compound & symmetry & theory & average QTAIM atomic volume of Cu [Å3] & average QTAIM atomic volume of C [Å3] & average QTAIM atomic volume of N [Å3] & average QTAIM atomic volume of H [Å3] & average QTAIM atomic volume of Br [Å3] \\
\hline
C16H12Br2CuN4 & #2 & r2SCAN+rVV10 & 11.9 & 9.9 & 11.8 & 6.4 & 39.6 \\